| compound | symmetry | theory | remark | highest optical phonon frequency at Γ [cm⁻¹] |
|---|---|---|---|---|
| HfSiN₂O | Cm | SevenNet-0 (machine-learned potential) | without LO-TO splitting | 960 |
| Ni₂GeSi | P2₁/m | SevenNet-0 (machine-learned potential) | without LO-TO splitting | 352 |
| Al₄SeS₃ | Pm | SevenNet-l3i5 (machine-learned potential) | doubtful: it relaxed to a cell whose proportions differ from the given one's by over 8%; without LO-TO splitting | 489 |
| Sn₂Ge₃SiN₈ | C2 | MACE-MPA-0+D3(BJ) (machine-learned potential) | without LO-TO splitting | 792 |